Simulation summary

Task: estimate the r2SCAN meta-GGA result for a (001)-oriented BaAg$_3$Al$_5$ surface [Cmcm].
Answer: surface energy 0.93 J/m²

Task: estimate the r2SCAN meta-GGA result for a (001)-oriented stannite-type Ag$_2$ZnSnS$_4$ surface (remark: may be polar).
Answer: surface energy 1.14 J/m²

Task: estimate the r2SCAN meta-GGA result for a (211)-oriented Be$_2$PbSiAs$_4$ surface [I$\bar{4}$].
Answer: surface energy 0.77 J/m²

Task: estimate the r2SCAN meta-GGA result for a (110)-oriented Zr$_2$Sb surface [I4/mmm].
Answer: surface energy 1.38 J/m²

Task: estimate the r2SCAN meta-GGA result for a (11$\bar{2}$1)-oriented Ta$_5$Si$_3$N surface [P6$_3$/mcm].
Answer: surface energy 2.30 J/m²

Task: estimate the r2SCAN meta-GGA result for a (100)-oriented gamma-Ge$_3$N$_4$ surface [Fd$\bar{3}$m].
Answer: surface energy 1.92 J/m²

Task: estimate the r2SCAN meta-GGA result for a (210)-oriented pyrite-type CuS$_2$ surface.
Answer: surface energy 0.43 J/m²

Q: What does r2SCAN meta-GGA give for a (001)-oriented Ag$_2$HgGeSe$_3$S surface [Cm] (remark: may be polar)?
A: The surface energy is 0.73 J/m².

Q: What does r2SCAN meta-GGA give for a (221) slab of AlCu4Pr [Cmmm, #65]?
A: The surface energy is 1.45 J/m².

Q: What does r2SCAN+D4 give for a (011)-oriented YSe$_5$ surface [Cmcm]?
A: The surface energy is 0.20 J/m².

Q: What does r2SCAN meta-GGA give for a (221)-oriented Mg$_3$SnO surface [Pm$\bar{3}$m]?
A: The surface energy is 0.83 J/m².

Task: estimate the r2SCAN meta-GGA result for a (01$\bar{1}$2)-oriented Sc$_2$O$_2$Se surface [P$\bar{3}$m1].
Answer: surface energy 0.81 J/m²

Task: estimate the r2SCAN+rVV10 result for a (110)-oriented zincblende MnS surface.
Answer: surface energy 0.78 J/m²

Task: estimate the r2SCAN meta-GGA result for a (001)-oriented SrSc$_2$Te$_4$ surface [Pnma].
Answer: surface energy 0.54 J/m²

Task: estimate the r2SCAN meta-GGA result for a (100)-oriented MgNi$_4$Al$_8$ surface [I4/mmm] (no spin).
Answer: surface energy 1.38 J/m²

Q: What does r2SCAN meta-GGA give for a (101)-oriented omega-IrCu$_2$Al$_7$ surface?
A: The surface energy is 1.39 J/m².

Q: What does r2SCAN+U give for the (11-20) surface of HfVBr6 [P-31m]?
A: The surface energy is 0.03 J/m².

Task: estimate the r2SCAN+rVV10 result for the (101) surface of chalcopyrite AgGaS2 [I-42d].
Answer: surface energy 0.61 J/m²

Q: What does r2SCAN meta-GGA give for a (111)-oriented HfTaTc$_2$ surface [Fm$\bar{3}$m]?
A: The surface energy is 3.17 J/m².

Q: What does r2SCAN meta-GGA give for a (021)-oriented LuOs$_2$Al$_{10}$ surface [Cmcm]?
A: The surface energy is 1.60 J/m².

Q: What does r2SCAN+rVV10 give for a (100)-oriented Dy$_2$Se$_2$S surface [Pnma]?
A: The surface energy is 0.75 J/m².

Q: What does r2SCAN+rVV10 give for a (131)-oriented Na$_3$Mg$_2$SbO$_6$ surface [C2/m]?
A: The surface energy is 1.10 J/m².

Q: What does r2SCAN+rVV10 give for a (100)-oriented CdSb-type ZnAs surface?
A: The surface energy is 0.74 J/m².

Q: What does r2SCAN meta-GGA give for a (021)-oriented HfTi$_3$N surface [Pmn2$_1$]?
A: The surface energy is 2.21 J/m².